At the rev-vdW-DF2//r²SCAN+rVV10 level, the reaction CH3(g) + H* → CH4(g) (abstraction by a radical) at a surface Si atom at a step's edge on 4H-SiC(000-1) with bilayer steps and an adsorbed H layer (lateral cell area of 2.62 nm²) (remark: not checked against measurements) shows an adsorption energy before reaction (negative if bound) of -0.13 eV, a reaction energy (from the separated reactants to the separated products) of -0.92 eV, a reaction energy (from the separated reactants to the adsorbed products, before desorption) of -1.07 eV and a desorption energy of the gaseous product of 0.15 eV.